Computed values

- TaSrNO$_{2}$ [No. 12]: PBEsol lattice constant a 11.38 Å, b-axis length 8.000 Å, c-axis length 5.731 Å
- trigonal Cs$_{3}$Sb$_{2}$Cl$_{9}$ [No. 150], S$_\text{Cl}$ (5-fold site), 1 in 18: PBEsol lattice constant a 7.526 Å, c-axis length 9.130 Å, average distance from the dopant site to its 2 nearest neighbors 2.529 Å, relative change in volume per atom -1.908 %
- Zr$_{3}$CN$_{2}$ [No. 164], O$_\text{N}$, 1 in 8: PBEsol lattice constant a 3.255 Å, c-axis length 7.927 Å, average distance from the dopant site to its 6 nearest neighbors 2.354 Å, relative change in volume per atom 0.057 %
- V$_{3}$Si [No. 131], under +1.5% of biaxial strain in the (001) plane: PBEsol lattice constant a 4.721 Å, c-axis length 4.576 Å [experiment: unstrained V3Si (tetragonal, P42/mmc): a = 4.718, c = 4.72 Å (single crystal, 16 K, undeformed, 24.6 at% Si, pseudo-cubic cell axes, Kossel X-ray diffraction)]